Simulation summary

## As dangling bond backed by one As atom, one Ga atom and one In atom near the Al2O3 interface with the As-terminated (001) face of In0.5Ga0.5As, 1.4 Å into the In0.5Ga0.5As from interface 2, the lower As-terminated (001) face of In0.5Ga0.5As against Al2O3, total charge 0, reaction: among the atoms of As• + H2S, a step that forms As-S
DFT (r2SCAN) results
remark: one path at one site in one model; a more direct path may be much lower; a doubtful saddle; no saddle lies above both ends; not checked against measurements
reverse activation energy: 0.32 eV

## mono-Br-terminated Ge(111), one Br per top-layer Ge, etch step (*Ge)2GeBr2 + HF(g) → (*Ge)GeBr2F + *GeH (HF breaking the Ge-Ge back bond; once the site has reacted with 1 Br2), 1.25 nm² surface cell
rev-vdW-DF2//r2SCAN+rVV10 results
remark: r2SCAN+rVV10 missed its lab check on barriers; a barrierless path may exist; a higher saddle may lie on the way; an adsorbed atom starts beneath the surface; includes the strain of a crowded layer; its electronic state is in doubt; other bonds change too; the path was followed in a higher electronic state; the saddle covers only a later part of the step; the saddle covers only part of the step
reverse activation energy: 0.49 eV

## OH-terminated SiO2(101) (α-cristobalite, single silanols, 4.9 OH nm⁻²), etch step (*O)3Si(CH3) + Cl(g) → (*O)3Si(CH2•) + HCl(g) (Cl• taking H), 1.63 nm² surface cell
r2SCAN+rVV10 results
remark: this method missed its lab check on barriers; semilocal DFT tends to lower or remove radicals' barriers; the product is barely a minimum
E(TS) − E(adsorbed products): 0.03 eV

## SiO2/Si(001), Si dangling bond (backed by three Si, a centre of the Pb family) near the interface, 0.9 Å into the Si from interface 1, total charge 0, reaction: Si-Cl + H2O → Si-OH + HCl
RPBE results
remark: one path at one site in one model; the products have a lower arrangement; not checked against measurements
reverse activation energy: 0.05 eV
reaction energy: 1.56 eV